| Formula | System | Theory | Remark | Formation energy referenced to gas-phase BH₃ and H₂ [eV] | Adsorption energy relative to that on the clean surface (positive = destabilized) [eV] |
|---|---|---|---|---|---|
| BH2 adsorbed on Ru(0001) precovered with 23.6 B per nm² | 1.02 nm² cell | optB88-vdW//rev-vdW-DF2 | the same calculation in rev-vdW-DF2 missed its lab check on clean surfaces; the layer has a lower arrangement that the search missed; the search may have missed a lower arrangement of the layer | -1.76 | 0.33 |